Computed values

Compound & Space group & Functional & Magnetization M [μB/atom] \\
\hline
Al$_{2}$HgLi$_{2}$S$_{5}$ & Cm & DFT (r2SCAN) & 0.0 \\